Zn$_{7}$MgSe$_{8}$ (space group F-43m, no. 216), Ru$_{i}$, atomically ordered alloy, growth limit most favourable to defect formation, ruthenium chemical potential of 0 eV measured from the element / r2SCAN with HSE06 band edges (remark: a lower state may be missing; an unsure finite-size correction; not checked against measurements) / ΔE$_{f}$(q = +3) with the Fermi energy at the VBM: 1.46 eV
tetragonal TiPbO$_{3}$, Li$_{Pb}$, dopant-favourable growth limit, (Δμ_Li, Δμ_Pb) = (-3.05, -1.59) eV with respect to the elements / r2SCAN with HSE06 band edges + a hydrogenic model with r2SCAN's band mass (remark: not checked against measurements) / ΔE$_{f}$(q = 0) with the Fermi energy at the VBM: 1.72 eV
Al$_{7}$InN$_{8}$ (space group Cm, no. 8), Fe$_{In}$, ordered alloy, chemical potentials vs. elemental references: -0.11 eV (Fe), 0 eV (In) / r2SCAN with HSE06 band edges (remark: not checked against measurements) / ΔE$_{f}$(q = +2) with the Fermi energy at the VBM: -1.34 eV / ΔE$_{f}$(q = +1) with the Fermi energy at the VBM: -0.98 eV / ΔE$_{f}$(q = 0) with the Fermi energy at the VBM: -0.09 eV / ΔE$_{f}$(q = -1) with the Fermi energy at the VBM: 3.60 eV / ΔE$_{f}$(q = -2) with the Fermi energy at the VBM: 8.93 eV / defect formation enthalpy with the Fermi energy at midgap: -0.09 eV
2H-MoSe$_{2}$, Li$_{i}$, dopant-favourable growth limit, μ_Li − μ_Li(elemental) = -1.62 eV / r2SCAN+rVV10 with HSE06 band edges (remark: a lower state may be missing; not checked against measurements) / ΔE$_{f}$(q = +1) with the Fermi energy at the VBM: 0.02 eV / defect formation enthalpy with the Fermi energy at midgap: 0.72 eV
rhombohedral TiBaO$_{3}$, Mo$_{Ti}$, Δμ$_{i}$ = 0 for all elements, relative to the elemental phases / HSE (remark: a hybrid suits this metal reservoir poorly; not checked against measurements) / ΔE$_{f}$(q = -2) with the Fermi energy at the VBM: 10.57 eV
wurtzite ZnO (space group P63mc), B on O's site, in the growth that favours it most, with chemical potentials relative to the elements of -1.73 eV for B and -3.28 eV for O / r2SCAN with HSE06 band edges (remark: an unsure finite-size correction; not checked against measurements) / ΔE$_{f}$(q = +5) with the Fermi energy at the VBM: -3.70 eV / ΔE$_{f}$(q = +4) with the Fermi energy at the VBM: -2.76 eV / defect formation enthalpy with the Fermi energy at midgap: 1.15 eV
Al$_{3}$GaP$_{4}$ (space group P-43m, no. 215), Ru$_{Ga}$, atomically ordered alloy, growth limit most favourable to defect formation, ruthenium and gallium chemical potentials of -0.7 and -0.37 eV, respectively, measured from the elements / r2SCAN with HSE06 band edges (remark: not checked against measurements) / ΔE$_{f}$(q = +2) with the Fermi energy at the VBM: 1.85 eV / ΔE$_{f}$(q = +1) with the Fermi energy at the VBM: 1.51 eV / ΔE$_{f}$(q = 0) with the Fermi energy at the VBM: 2.64 eV / ΔE$_{f}$(q = -1) with the Fermi energy at the VBM: 4.45 eV / ΔE$_{f}$(q = -2) with the Fermi energy at the VBM: 6.69 eV / defect formation enthalpy with the Fermi energy at midgap: 2.64 eV
InSb-I, Ir$_{In}$, dopant-favourable growth limit, (Δμ_Ir, Δμ_In) = (-0.71, -0.12) eV with respect to the elements / r2SCAN+rVV10 with HSE06 band edges (remark: an unsure finite-size correction; not checked against measurements) / ΔE$_{f}$(q = +1) with the Fermi energy at the VBM: 2.41 eV / ΔE$_{f}$(q = 0) with the Fermi energy at the VBM: 2.64 eV / ΔE$_{f}$(q = -1) with the Fermi energy at the VBM: 3.26 eV / ΔE$_{f}$(q = -2) with the Fermi energy at the VBM: 4.19 eV / defect formation enthalpy with the Fermi energy at midgap: 2.59 eV
ScAl7N8 (space group Cm), interstitial Mn, an ordered alloy, in the growth that favours it most, with chemical potentials relative to the elements of 0 eV for Mn / r2SCAN with HSE06 band edges (remark: a lower state may be missing; the host itself is unstable; the chemical potentials are unsure; not checked against measurements) / ΔE$_{f}$(q = +2) with the Fermi energy at the VBM: -0.91 eV / ΔE$_{f}$(q = +1) with the Fermi energy at the VBM: 2.12 eV / ΔE$_{f}$(q = -1) with the Fermi energy at the VBM: 10.63 eV / ΔE$_{f}$(q = -3) with the Fermi energy at the VBM: 22.16 eV / defect formation enthalpy with the Fermi energy at midgap: 4.44 eV
2H-AlN, Mn$_{Al}$, dopant-favourable growth limit, (Δμ_Mn, Δμ_Al) = (-0.43, -2.23) eV with respect to the elements / r2SCAN with HSE06 band edges (remark: not checked against measurements) / ΔE$_{f}$(q = +2) with the Fermi energy at the VBM: -1.53 eV / ΔE$_{f}$(q = +1) with the Fermi energy at the VBM: -0.34 eV / ΔE$_{f}$(q = 0) with the Fermi energy at the VBM: 1.47 eV / ΔE$_{f}$(q = -1) with the Fermi energy at the VBM: 4.16 eV / ΔE$_{f}$(q = -2) with the Fermi energy at the VBM: 10.35 eV / defect formation enthalpy with the Fermi energy at midgap: 1.36 eV
HfZrO4 (space group P21), Mn on Hf's site, an ordered alloy, with the pure elements as reservoirs / HSE (remark: a hybrid suits this metal reservoir poorly; not checked against measurements) / ΔE$_{f}$(q = -2) with the Fermi energy at the VBM: 11.19 eV
stibnite Sb$_{2}$S$_{3}$ (space group Pnma, no. 62), Si$_{S}$, Wyckoff 4c, CN = 3 (Sb), d$_{avg}$ = 2.75 Å, growth conditions minimizing the formation energy, with μ_Si − μ_Si(element) = -1.19 eV and μ_S − μ_S(element) = -0.53 eV / r2SCAN+rVV10 with HSE06 band edges (remark: not checked against measurements) / ΔE$_{f}$(q = +3) with the Fermi energy at the VBM: -0.38 eV / ΔE$_{f}$(q = +2) with the Fermi energy at the VBM: 0.38 eV / ΔE$_{f}$(q = +1) with the Fermi energy at the VBM: 1.81 eV / ΔE$_{f}$(q = 0) with the Fermi energy at the VBM: 2.62 eV / ΔE$_{f}$(q = -1) with the Fermi energy at the VBM: 4.24 eV
Al$_{7}$BN$_{8}$ (space group Cm, no. 8), Li$_{Al}$, ordered alloy, 4-fold N-coordinated 4b site, mean host bond length 1.90 Å, optimal growth conditions for incorporation on this site, μ(Li) = -0.66 eV and μ(Al) = -2.23 eV with respect to the elements / r2SCAN with HSE06 band edges + a polaron self-interaction correction (remark: a lower state may be missing; the host itself is unstable; the chemical potentials are unsure; not checked against measurements) / ΔE$_{f}$(q = -1) with the Fermi energy at the VBM: 4.99 eV
α-quartz GeO$_{2}$, Au$_{i}$, dopant-favourable growth limit, μ_Au − μ_Au(elemental) = 0 eV / r2SCAN with HSE06 band edges (remark: a lower state may be missing; the defect may not keep this charge in a larger cell; an unsure finite-size correction; not checked against measurements) / ΔE$_{f}$(q = +4) with the Fermi energy at the VBM: -2.50 eV
α-GeSe (space group Pnma, no. 62), Li$_{i}$, dopant-favourable growth limit, μ_Li − μ_Li(elemental) = -2.04 eV / r2SCAN+rVV10 with HSE06 band edges (remark: a lower state may be missing; not checked against measurements) / ΔE$_{f}$(q = +1) with the Fermi energy at the VBM: 0.62 eV / defect formation enthalpy with the Fermi energy at midgap: 1.30 eV
zinc-blende ZnSe (space group F-43m, no. 216), Rh$_{Zn}$, dopant-favourable growth limit, (Δμ_Rh, Δμ_Zn) = (-0.02, -0.85) eV with respect to the elements / r2SCAN with HSE06 band edges (remark: the defect may not keep this charge in a larger cell; an unsure finite-size correction; not checked against measurements) / ΔE$_{f}$(q = +3) with the Fermi energy at the VBM: 1.39 eV